Computed values

Mg2Cd3Se5 (I-4m2), +1% biaxial strain in the (001) plane; HSE06; theoretical E_g (direct) 2.237 eV